Computed values

When BaZn2P2 (space group I4/mmm) is calculated with r²SCAN, of the electrons alone, at long wavelengths, the n is 3.261 and the refractive index anisotropy (Δn) is 0.262.
We ran r²SCAN, of the electrons alone, at long wavelengths on iridarsenite (iridium diarsenide) and found that its n is 4.267 and its refractive index anisotropy (Δn) is 0.241.
When Rb2ZrO3 (space group Cmcm) is calculated with r²SCAN, of the electrons alone, at long wavelengths, the n is 1.739 and the refractive index anisotropy (Δn) is 0.093.
We ran PBEsol, of the electrons alone, at long wavelengths on tetragonal SmBiV2O8 (space group I-4m2, #119) and found that its n is 2.235 and its refractive index anisotropy (Δn) is 0.272.
We ran r²SCAN, of the electrons alone, at long wavelengths on cubic AgI (silver iodide) (space group F-43m, #216) and found that its n is 2.152 and its refractive index anisotropy (Δn) is 0.000. When AgI (F-43m) is measured, the refractive index is 2.22 (sphalerite, at 589 nm). When AgI (iodyrite, P63mc) is measured, the size of the birefringence is 0.01 (single crystal, at 589 nm).
When tetragonal Zr3GeO8 (space group I-42m, #121) is calculated with r²SCAN, of the electrons alone, at long wavelengths, the n is 2.188 and the refractive index anisotropy (Δn) is 0.086.
When orthorhombic Ba3O2Te (space group Immm, #71) is calculated with r²SCAN, of the electrons alone, the n is 2.146 and the refractive index anisotropy (Δn) is 0.127.
When rhombohedral Sc(ClO2)3 (space group R32, #155) is calculated with r²SCAN, of the electrons alone, at long wavelengths, the n is 1.548 and the refractive index anisotropy (Δn) is 0.254.
When trigonal LaAgZnAsP (space group P3m1, #156) is calculated with r²SCAN, of the electrons alone, at long wavelengths, the n is 3.890 and the refractive index anisotropy (Δn) is 0.052.
When Tl2Ac2CdSe5 (space group P3m1) is calculated with r²SCAN, of the electrons alone, the n is 2.580 and the refractive index anisotropy (Δn) is 0.012.
When tetragonal CaPb2O3 (space group I4/mmm, #139) is calculated with r²SCAN, of the electrons alone, at long wavelengths, the n is 2.675 and the refractive index anisotropy (Δn) is 0.377.
We ran r²SCAN, of the electrons alone, at long wavelengths on Ga6S7 (space group P-3m1) and found that its n is 2.378 and its refractive index anisotropy (Δn) is 0.381.
We ran r²SCAN, of the electrons alone, at long wavelengths on chalcopyrite copper aluminum diselenide and found that its n is 2.637 and its refractive index anisotropy (Δn) is 0.013. Experiment gives it a refractive index of 2.6 (chalcopyrite).
We ran r²SCAN, of the electrons alone, at long wavelengths on tetragonal ordered Hg0.5Cd0.5S2C2N2 (space group I-4, #82) and found that its n is 1.851 and its refractive index anisotropy (Δn) is 0.209. Experimentally, Hg0.5Cd0.5S2C2N2 (I-4) has a refractive index of 1.753 (at 633 nm, along c, 300 K).
We ran r²SCAN, of the electrons alone, at long wavelengths on rhombohedral TlScS2 (space group R-3m, #166) and found that its n is 2.799 and its refractive index anisotropy (Δn) is 0.153.
When zircon-type scandium vanadate is calculated with r²SCAN, of the electrons alone, at long wavelengths, the n is 2.159 and the refractive index anisotropy (Δn) is 0.187.